Computed values

## slab model of the tetragonal Hf0.5Zr0.5O2 (101) surface (P42/nmc, free-standing, 6 cation layers), indexed on a 3.6 × 3.6 × 5.2 Å cell, Hf and Zr in alternate planes, with 2 H2O taken up on each face, doped with 1 Si for Hf per 45 Å² cell, dopants in the outermost cation layer at the face with the higher vacuum level before doping
r²SCAN+rVV10 results
remark: this method missed its lab check
E_seg(Si) relative to a mid-film site (negative means segregation is preferred): -0.529 eV per Si

## vacuum-separated HfO2 (100) slab containing 6 cation planes and constructed from the non-centrosymmetric orthorhombic structure (space group Pca2_1), polarization along the c axis, 1×2 cell, bare, 1 Hf replaced by Si per 51 Å² cell, dopants in the second cation layer
r²SCAN+rVV10 results
remark: this method missed its lab check; the doped film is only metastable; includes the doped film's leaving its phase with the dopants in the middle
E_seg(Si) relative to a mid-film site (negative means segregation is preferred): 0.107 eV per Si

## substrate-free ZrO2 film 6 cation layers thick, cut parallel to the (001) plane of the monoclinic P21/c crystal, bare 2×1 supercell of 54 Å² with 1 Si substituting for Zr, dopants in the surface cation layer
PBEsol on r²SCAN+rVV10 geometries results
remark: the same calculation in r2SCAN+rVV10 missed its lab check; the doped film is only metastable with the dopants in the middle
E_seg(Si) relative to a mid-film site (negative means segregation is preferred): -1.958 eV per Si